First-principles data

monoclinic Li2GaRhO4 (space group No. 10), on the lattice of Li2InRhO4 by DFT-r2SCAN → calculated bandgap 1.8 eV